Calculated properties

DFT-r2SCAN run on RhMoP (P-62m) finished: net magnetic moment = 0.00 μB per atom
DFT-HSE06 run on HgMg2F6 (P-31m) finished: net magnetic moment = 0.00 μB per atom